1. HfNbS4 (space group P-3m1), Ta substitutional on Hf (Ta_{Hf}), 1 out of 4: LDA (remark: doubtful) density of states within about 0.4 eV of the Fermi level 0.424 states/eV per atom
2. niobium hemicarbide, thin film exposing the (10-10) face, about 8 Å thick, with vanadium in place of the outermost niobium: PBEsol net magnetic moment 0.30 μB/atom